Computed values

Zr5S2 in C2/c, (100) surface / DFT-r2SCAN / surface energy 1.51 J/m^2
BaInPb in Pnma / DFT-r2SCAN / elastic shear modulus 15.4 GPa / modulus of elasticity in tension 40 GPa
Ga2Si2O7 in C2/m / DFT-r2SCAN / V/N 10.4 Å^3/atom
Bi6NpO12 in R-3 / DFT-HSE06 (remark: the magnetic order is undecided) / magnetic moment per atom 0.05 Bohr magnetons per atom